[r2SCAN meta-GGA] α-quartz SiO2 (space group P3221), Li at an interstitial site (Li_i), charge +1, C2 symmetry, atom: the defect's Li, with 4 O and 2 Si as neighbours: largest wavenumber from the one-atom partial Hessian (rest of the lattice frozen) = 606 cm^-1, Einstein wavenumber along the intermediate principal axis (all other atoms fixed) = 364 cm^-1, single-atom vibrational frequency in the softest direction with all other atoms frozen = 300 cm^-1
[r2SCAN+rVV10] bare GaAs(110), etch step *GaF + F2(g) → *GaF-F + F (on 1 As), where F is shared with Ga (F2 splitting its F-F bond; once the site has reacted with 1 F2), 1.35 nm² cell: outward supercell dipole with surface-bound products minus that of the starting surface = -0.14 e Å
[HSE06 hybrid DFT] baddeleyite-type HfO2, Hf-site W next to Hf-site Mg (W_Hf–Mg_Hf), in its lowest form at each charge (remark: the supercell may bias an open shell's anisotropy; not checked against measurements): (0/-1) charge transition level above the VBM at -1.5% hydrostatic volume change = 3.348 eV, (0/-1) charge transition level above the VBM at +1.5% hydrostatic volume change = 3.279 eV, Fermi level above E_V at which the stable charge state changes between 0 and -1, with -2% biaxial strain in the (001) plane = 3.416 eV, Fermi level above E_V at which the stable charge state changes between 0 and -1, with +2% biaxial strain in the (001) plane = 3.268 eV, Fermi level above E_V at which the stable charge state changes between 0 and -1, at -1% strain under uniaxial stress along [100] = 3.337 eV, Fermi level above E_V at which the stable charge state changes between 0 and -1, at +1% strain under uniaxial stress along [100] = 3.265 eV
[HSE06 on r2SCAN+rVV10 geometries] Na and B co-doped wurtzite ZnO (4.17% and 4.17% of cation sites, respectively), stress-free, one quasi-random Zn44Na2B2O48 cell, uniform polarization reversal through the layered hexagonal structure (remark: not checked against measurements): ferroelectric switching barrier = 143.0 meV per formula unit